HISS run on substitutional Al on an In site near the amorphous Al2O3/amorphous In3GaZn2O8 interface, 0.1 Å deep in the a-Al2O3 layer measured from interface 1, bonded to 5 O (remark: one site in one model; involves a charge at which the stack's own anions bond to each other; the same calculation in HSE06 missed its lab check) finished: transition level above valence band of amorphous In3GaZn2O8 (+2/0) = 1.51 eV